We ran DFT (PBEsol) on GeSi6C7 (Imm2) and found that its formation energy is -0.2 eV/atom.

We ran DFT-LDA on Hg3ZrSe2Br6 (No. 14) (remark: doubtful: it includes the strain energy of another functional's geometry) and found that its formation energy is -1.0 eV/atom.

When MoRuGe (No. 187) is calculated with DFT (PBEsol), the formation energy is -0.2 eV/atom.

We ran PBEsol+D3 on LiIBr2 (No. 166) and found that its formation energy is -1.3 eV/atom.